## CoPdNi2 [R3m, no. 160], (11-20) surface plane, 7.7 Å slab
r²SCAN results
γ_surf: 1.99 J/m2